First-principles data

Hg3 S1 Te2 (C2, no. 5), C2 configuration, 38% heteroatomic pairs by DFT-HSE06 → volume 32.0 Å³/atom
Au4 Ca3 Sc1 (P4/mmm, no. 123), ε_biax = -3% in the (001) plane by DFT-PBEsol → volume 21.2 Å³/atom
Hf2 In1 Sc4 Tl1 (P4/mmm, no. 123), ε_biax = +0.75% in the (001) plane by DFT-HSE06 → volume 23.2 Å³/atom
ordered InSb0.5As0.5 (P-6m2, no. 187), under 4 GPa by PET-MAD-S 1.6 (machine-learned potential) → volume 24.3 Å³/atom
K4Na2SbBi (P-6m2), -1.2% uniaxial strain along [1-100] by PET-MAD-S 1.6 (machine-learned potential) → volume 38.5 Å³/atom
As1 Ga5 N4 (R3m, no. 160) by DFT-r2SCAN → volume 13.3 Å³/atom
Cu2 Hg1 S4 Ti1 (I-42m, no. 121), +0.75% [100] uniaxial strain by WC → volume 19.9 Å³/atom
Fe1 V1 W1 (P4/nmm, no. 129) by MACE-MPA-0 (machine-learned potential) → volume 13.8 Å³/atom
Fe1 V6 W1 (Amm2, no. 38), ε_biax = +0.5% in the (001) plane by DFT-r2SCAN → volume 13.1 Å³/atom
B1 Cu1 S1 Se1 (Cc, no. 9), under 16 GPa by DFT-r2SCAN → volume 13.8 Å³/atom
ordered Ag2CdSi0.5Ge0.5S4 (Pm, no. 6) by DFT-HSE06 → volume 22.9 Å³/atom
Ag1 La1 N1 Zr1 (Cmcm, no. 63), ε_biax = +1% in the (100) plane by DFT-PBEsol → volume 19.1 Å³/atom